formula	symmetry	functional	remark	energy of mixing from TiSnS4 and HfSnS4 in the Imma structure [meV/atom]
monoclinic HfTiSn2S8	C2/m, monoclinic	r2SCAN	doubtful: it includes the strain energy of another functional's geometry	2.410